## InSe (indium monoselenide), two-dimensional crystal, +2% biaxial strain in its plane
DFT-LDA results
mean nearest-neighbor separation: 2.641 angstrom
distance between the outermost atomic planes: 3.259 angstrom
minimum first-shell coordination distance d_min of Se: 2.641 angstrom
first-shell Se bond distance (max.): 2.671 angstrom

## Cu2ScAlO4 (C2/m, monoclinic), on the lattice of Cu2InAlO4
GGA-PBEsol results
mean nearest-neighbor separation: 1.896 angstrom
average distance from the Sc site to its 6 nearest neighbors: 2.114 angstrom

## Sn5Zn3S7Se (P3m1, trigonal), on the lattice of Cd5Zn3S7Se
GGA-PBE results
mean nearest-neighbor separation: 2.489 angstrom
average distance from the Sn site to its 4 nearest neighbors: 2.655 angstrom

## SrSn2Sb2 (P-3m1, trigonal), on the lattice of SrZn2Sb2
r2SCAN meta-GGA results
mean nearest-neighbor separation: 2.933 angstrom
average distance from the Sn site to its 4 nearest neighbors: 3.010 angstrom

## Si6C5Ge (Cm, monoclinic), +1.6% uniaxial strain along [001], other dimensions held
GGA-PBEsol results
mean nearest-neighbor separation: 1.934 angstrom
minimum first-shell coordination distance d_min of C: 1.890 angstrom
first-shell C bond distance (max.): 2.035 angstrom

## ScSb (Fm-3m), on the lattice of ScBi
GGA-PBE results
mean nearest-neighbor separation: 3.016 angstrom
average distance from the Sb site to its 6 nearest neighbors: 3.016 angstrom

## Mo2Se3Te (P3m1, trigonal), -1.5% uniaxial strain along [11-20], other dimensions held
PBE+D3(BJ) results
mean nearest-neighbor separation: 2.553 angstrom
minimum first-shell coordination distance d_min of Te: 2.697 angstrom
first-shell Te bond distance (max.): 2.705 angstrom

## HfSnS4 (P3m1, trigonal), +2.25% shear strain between [1-100] and [11-20]
r2SCAN+D3(BJ) results
mean nearest-neighbor separation: 2.538 angstrom
minimum first-shell coordination distance d_min of S: 2.528 angstrom
first-shell S bond distance (max.): 2.578 angstrom

## TiV2NbO8 (Cmm2, orthorhombic), -3% uniaxial strain along [001], other dimensions held
GGA-PBEsol results
mean nearest-neighbor separation: 1.910 angstrom
minimum first-shell coordination distance d_min of Ti: 1.930 angstrom
first-shell Ti bond distance (max.): 1.959 angstrom

## Sc2AlIn3N6 (P1, triclinic), +1.5% biaxial strain in the (010) plane, other dimensions held
GGA-PBE results
mean nearest-neighbor separation: 2.055 angstrom
minimum first-shell coordination distance d_min of In: 2.160 angstrom
first-shell In bond distance (max.): 2.247 angstrom

## AlB2-type HfB2 (P6/mmm), +3% uniaxial strain along [0001], other dimensions held
GGA-PBEsol results
mean nearest-neighbor separation: 2.047 angstrom
minimum first-shell coordination distance d_min of B: 1.805 angstrom
first-shell B bond distance (max.): 1.805 angstrom

## Mo3SnTe8 (Pmm2, orthorhombic), +4.5% shear strain between [100] and [001]
rev-vdW-DF2 results
mean nearest-neighbor separation: 2.769 angstrom
minimum first-shell coordination distance d_min of Mo: 2.712 angstrom
first-shell Mo bond distance (max.): 2.867 angstrom

## MnAlP2S6, two-dimensional crystal
GGA-PBEsol results
mean nearest-neighbor separation: 2.150 angstrom
distance between the outermost atomic planes: 3.062 angstrom
a: 5.900 angstrom
average distance from the Mn site to its 6 nearest neighbors: 2.514 angstrom

## NaGe2 (P-3m1, trigonal), on the lattice of SrGe2
GGA-PBE results
mean nearest-neighbor separation: 2.787 angstrom
average distance from the Na site to its 6 nearest neighbors: 3.232 angstrom

## HfTi3N4 (Cmmm, orthorhombic), +2% biaxial strain in the (001) plane, other dimensions held
GGA-PBEsol results
mean nearest-neighbor separation: 2.157 angstrom
minimum first-shell coordination distance d_min of Hf: 2.199 angstrom
first-shell Hf bond distance (max.): 2.216 angstrom

## Au2Ag3In3 (Pmm2), -4.5% uniaxial strain along [100], other dimensions held
GGA-PBEsol results
mean nearest-neighbor separation: 2.865 angstrom
minimum first-shell coordination distance d_min of In: 2.848 angstrom
first-shell In bond distance (max.): 3.090 angstrom